Simulation summary

Crystal & Symmetry & Method & Result \\
\hline
Sr3Ru2Ge7 & Cmmm & r2SCAN & Ru–Ge nearest-neighbor distance 2.42 Å; Sr–Ge nearest-neighbor distance 3.13 Å \\
CuMnV4O12 & C2 & r2SCAN+U & V–O nearest-neighbor distance 1.65 Å; Cu–O nearest-neighbor distance 1.97 Å; Mn–O nearest-neighbor distance 2.03 Å \\
C5H9NO3S & P2_12_12_1 & r2SCAN+rVV10 & H–N nearest-neighbor distance 1.02 Å; H–O nearest-neighbor distance 1.03 Å; C–H nearest-neighbor distance 1.09 Å; C–O nearest-neighbor distance 1.22 Å; H–S nearest-neighbor distance 1.35 Å \\
VMnNiPt & Pmmm & r2SCAN & Ni–Pt nearest-neighbor distance 2.63 Å; V–Mn nearest-neighbor distance 2.63 Å \\
Y2Sc2Ga2O & I4/mmm & r2SCAN & Sc–O nearest-neighbor distance 2.15 Å; Y–O nearest-neighbor distance 2.59 Å; Sc–Ga nearest-neighbor distance 2.94 Å \\
CoRuP2 & P2_1/m & r2SCAN & Co–P nearest-neighbor distance 2.23 Å; Ru–P nearest-neighbor distance 2.32 Å \\
Ag5Au2Zn5 & C2/m & r2SCAN & d_NN(Zn–Zn) 2.60 Å; Au–Zn nearest-neighbor distance 2.61 Å; Ag–Zn nearest-neighbor distance 2.68 Å \\
HfNi2B2 & I4/mmm & r2SCAN & d_NN(B–B) 1.76 Å; Ni–B nearest-neighbor distance 2.14 Å; Hf–B nearest-neighbor distance 2.56 Å \\
Sc4Mg3In2 & P-3m1 & r2SCAN & d_NN(Mg–Mg) 2.90 Å; Sc–In nearest-neighbor distance 2.95 Å; Sc–Mg nearest-neighbor distance 3.13 Å \\
MoMn2P & Cmcm & r2SCAN & Mn–P nearest-neighbor distance 2.34 Å; Mo–P nearest-neighbor distance 2.53 Å \\
TiTaMn2 & P4/mmm & r2SCAN & Ta–Mn nearest-neighbor distance 2.61 Å; Ti–Mn nearest-neighbor distance 2.61 Å \\
CsMg2P3O10 & Pbcn & r2SCAN & P–O nearest-neighbor distance 1.49 Å; Mg–O nearest-neighbor distance 1.95 Å; Cs–O nearest-neighbor distance 3.28 Å \\